DFT-r2SCAN run on (100)-oriented ZnCdS₂ surface (P-4m2, #115), CdS-terminated, with ZnS beneath, from the bulk band edges finished: electron affinity = 4.2 eV
DFT-r2SCAN run on (100)-oriented β1-AlCu₃ surface (Fm-3m, #225), terminated by a half-occupied layer of Cu, with CuAl beneath finished: surface energy = 1.9 J/m²